Calculated properties

[DFT-PBE] CsY₂CAs (P4mm, tetragonal), Ca atom occupying an Y lattice site (Ca_Y), under +1% of biaxial strain in the (001) plane (on the ordered crystal's own axes), 12.5% Ca: computed widest gap near the Fermi level = 0.498 eV, computed gap between filled and empty levels = 0.000 eV